Computed values

Calculations on EtOH adsorbed on bare TiN(111), ending in Ti (molecularly adsorbed at 1.08 per nm²) with r2SCAN+rVV10 (remark: this method missed its lab check; the slab's magnetism is unchecked; the slab's magnetism is probably much exaggerated; at best metastable, as a reacted form is lower in r2SCAN+rVV10) yield an adsorption energy (negative if bound) of -1.17 eV.